DFT results

1. (101) surface of α-cristobalite SiO2 with 4.9 Q³ silanols/nm², band of the bend of OH bonded to Si (the higher in wavenumber of 2 such; one mode per cell) at the reacting site before the step In-O-H* + HfCl4 → In-O-HfCl3* + HCl (earlier: InMe3 binds at O-H and loses Me as CH4, then H2O replaces the grafted group's Me with OH, releasing CH4 (twice)), supercell cross-section 1.6 nm²: r2SCAN+rVV10 fraction of the band's vibrational character from the assigned motion 72 %
2. β-Si3N4(0001) with no adsorbed species, band of the rock of CH3 bonded to Si (the 3rd highest in wavenumber of 3 such; one mode per cell) at the reacting site after the step SiMe3(NMe2) → SiMe3* + NMe2*, supercell cross-section 1.5 nm²: r2SCAN+rVV10 (remark: the product may have lower forms) fraction of the band's vibrational character from the assigned motion 76 %
3. Si(110) slab with H atoms on the remaining surface sites, band of the rock of GeH3 bonded to Si (mixed with the motion of the slab's own bonds; 4 modes per cell) at the reacting site after the step Ge2H6(g) → GeH3* + GeH3* (at two top atoms that face each other across a trough (bare Si and bare Si)), supercell cross-section 1.3 nm²: r2SCAN+rVV10 (remark: the product may have lower forms; less sure, as it couples to atoms that were held) fraction of the band's vibrational character from the assigned motion 80 %
4. clean Ru(0001) surface, band of the twist of CH2 bonded to C and two Ru (one mode per cell) at the reacting site after the step Et* → CH2=CH2* + H* (earlier: Et is adsorbed alone), supercell cross-section 1.0 nm²: r2SCAN+rVV10 (remark: the product may have lower forms) fraction of the band's vibrational character from the assigned motion 78 %